## LiAgMn2TiSe6 in P312, No. 149
WC results
remark: doubtful: it includes the strain energy of another functional's geometry
energy of mixing from Ag2Mn2TiSe6 and Li2Mn2TiSe6 in the P-31m structure: -5.229 meV/atom